{"formula": "SiGe", "sg": "P3m1", "xc": "GFN1-xTB (tight binding)", "lowest optical phonon at the zone centre (negative if imaginary) [cm⁻¹]": 47.70}
{"formula": "Ba2TiSnO6", "sg": "#225", "case": "at 6 GPa", "xc": "optB88-vdW", "volume [Å³ per atom]": 13.4}
{"formula": "NiV2O3F6", "sg": "#9", "xc": "PBE+U", "volume [Å³ per atom]": 13.6}
{"formula": "Cs3Cu8Se6", "sg": "#12", "xc": "vdW-DF-cx", "remark": "doubtful", "density of states within about 0.4 eV of the Fermi level [states/eV per atom]": 0.238}
{"formula": "WCl6", "sg": "#229", "case": "+1% biaxial strain in the (001) plane", "xc": "rev-vdW-DF2", "energy relative to the unstrained cell [meV/atom]": 0.165, "mean in-plane stress, positive in tension [GPa]": 0.194}
{"formula": "C11Si", "sg": "#8", "xc": "PBEsol", "hole mass (harmonic mean over directions) [m_e]": 0.488}
{"formula": "ordered PbS0.5Te0.5", "sg": "#166", "case": "+0.5% biaxial strain in the (11-20) plane", "xc": "TPSS", "calculated band gap [eV]": 0.48}
{"formula": "TiNbSi4", "sg": "#51", "xc": "r2SCAN", "longest distance from Si to its first shell of neighbours [Å]": 3.129}
{"formula": "SiMoO5", "sg": "#38", "xc": "PBEsol", "density of states within about 0.2 eV of the Fermi level [states/eV per atom]": 0.167}
{"formula": "ordered GaSe0.75S0.25", "case": "2D form", "xc": "PBEsol", "mean electron effective mass [electron masses]": 0.20}
{"formula": "Mn4GaAlB4", "sg": "#12", "case": "+1.5% biaxial strain in the (010) plane, other dimensions held", "xc": "PBE", "mean distance to the nearest neighbour [Å]": 2.031, "shortest distance from Ga to its first shell of neighbours [Å]": 2.376, "longest distance from Ga to its first shell of neighbours [Å]": 2.939}
{"formula": "NbZr2CN2", "sg": "#107", "xc": "PBE", "volume [Å³ per atom]": 12.0}